Simulation summary

PBE run on indium metal (In) (Fm-3m), (0 0 1) face, 16.8 Å thick film finished: surface formation energy = 0.35 J/m²; vs experiment: In (I4/mmm): mean surface energy 0.63 J/m² (generally measured just below melting point)